Calculated properties

We ran PBEsol on HSE06 geometries on a defect pair of a Si substitutional on Ga and a Ga vacancy in GaAs (charge 0, spin 1, about C1 symmetry, nucleus: As with 4 Ga at 2.45 to 2.48 Å, 4.02 Å from the atom with the most spin) (remark: the ground state is unsure; the isotropic part lacks core polarization; in a test radical the isotropic part was over 25% off the all-electron value) and found that its isotropic hyperfine coupling to arsenic-75 is 10.3 MHz and its ⁷⁵As anisotropic HFCC (A∥ − A_iso)/2 is 7.24 MHz.